a free-standing (112) film of 8 cation layers cut from tetragonal (P42/nmc) Hf0.5Zr0.5O2 (indexed on a 3.6 × 3.6 × 5.2 Å cell, Hf and Zr in alternate planes, with 3 NH3 taken up on each face per 37 Å² cell) was studied in r²SCAN on r²SCAN+rVV10 geometries (remark: not checked against measurements; it may have no barrier to the lower form; some molecules are loosely bound and turn easily; sensitive to the arrangement of H; only metastable), where its absolute difference in E_vac between the top and bottom surfaces equals 0.02 eV.
Within r²SCAN+rVV10, a free-standing (001) slab of monoclinic (P21/c) ZrO2 with 6 cation layers (surface loading of 1 HCl for every 27 Å² of each face) (remark: not checked against measurements; sensitive to the arrangement of H) is found to have an absolute difference in E_vac between the top and bottom surfaces of 0.04 eV and an ionization potential change ΔI compared with the bare slab (bulk valence band top to vacuum level, both faces averaged) of 0.02 eV.
Within LDA on r²SCAN+rVV10 geometries, a free-standing (001) film of 6 cation layers cut from monoclinic (P21/c) HfO2 (with 4 H2O taken up on each face per 26 Å² cell) (remark: not checked against measurements; some molecules are loosely bound and turn easily; sensitive to the arrangement of H) is found to have an absolute difference in E_vac between the top and bottom surfaces of 0.01 eV.